- TiCo3B (space group No. 221): HSE06 hybrid DFT bulk modulus 252 GPa
- ZrSi2O6 (space group P-31m): DFT-LDA bulk modulus 272 GPa
- KRhO2 (space group No. 227): DFT (PBEsol) bulk modulus 146 GPa
- Hf2NbAs (space group P4/mmm): HSE06 hybrid DFT bulk modulus 144 GPa
- IrPSe (space group No. 198): DFT (PBEsol) bulk modulus 195 GPa
- Ti2V3Fe (space group No. 166): PET-OMat-S (machine-learned potential) bulk modulus 164 GPa
- Zr2PdAl3 (space group No. 166): EAM (force field) (remark: doubtful: it relaxed to a cell whose proportions differ from the given one's by over 8%) bulk modulus 122 GPa
- MgCdO2 (space group No. 166): DFT (PBEsol) bulk modulus 149 GPa
- InAl3PSb3 (space group No. 160): DFT (PBEsol) bulk modulus 57 GPa
- Cs2KNaOAt2 (space group No. 71): HSE06 hybrid DFT bulk modulus 11 GPa
- Ta2NbSi2 (space group No. 127): PET-OMAD-S (machine-learned potential) bulk modulus 193 GPa
- HgPtCl6 (space group No. 12): MACE-MPA-0+D3(BJ) (machine-learned potential) bulk modulus 18 GPa
- ZnMg3SeTe2S (space group No. 6): DFT (PBEsol) bulk modulus 46 GPa
- Ca2ScTaO6 (space group No. 148): SevenNet-0 (machine-learned potential) bulk modulus 147 GPa
- Al6PAs2Sb3 (space group No. 156): DFT (PBEsol) bulk modulus 62 GPa
- K2Mg3SnP4 (space group C222): PET-OMat-S (machine-learned potential) bulk modulus 25 GPa
- Li2MgZrSe4 (space group P2/m): PET-OMAD-S+D3(BJ) (machine-learned potential) bulk modulus 52 GPa
- SnC2N2Te2 (space group P-1): rVV10 bulk modulus 16 GPa
- blue gold (AuIn2): r2SCAN meta-GGA bulk modulus 67 GPa
- Tl3In5S4 (space group No. 156): HSE06 hybrid DFT bulk modulus 19 GPa
- K2Li4BiSb (space group No. 25): PET-MAD-S 1.6 (machine-learned potential) bulk modulus 18 GPa
- LiLa2AuO2Se2 (space group No. 115): DFT (PBEsol) bulk modulus 75 GPa
- Sn4SiGe5 (space group R3m): GFN1-xTB (tight binding) bulk modulus 57 GPa
- Zn7P (space group No. 225): DFT (PBEsol) bulk modulus 94 GPa